Calculated properties

formula, symmetry, case, method, result
Ti, "P63/mmc, #194", "P interstitial (P_i), most stable position, P coordination: 6 Ti", DFT (r2SCAN), d_min(P-Ti) 2.32 Å; distance between the P atom and the closest Ti site of the perfect lattice 2.05 Å
titanium nitride Ti2N, "P42/mnm, #136", "P_i diffusion, in its stable configuration P displaces N and occupies its site, at the highest-energy transition state for 3D diffusion, P coordinated by 6 Ti and 1 N, host N off its regular sites", DFT (r2SCAN), d_min(P-Ti) 2.14 Å; d_min(P-N) 2.77 Å; offset of the phosphorus atom from the closest occupied titanium site (perfect-crystal position) 1.72 Å; shortest P–V_N distance 2.3 Å